Simulation summary

formula, space group, theory, remark, energy of mixing from Ni and Pt in the Fm-3m structure [meV/atom]
L12 NiPt₃, No. 221, LDA, not the ground state; doubtful: it includes the strain energy of another functional's geometry, -55.21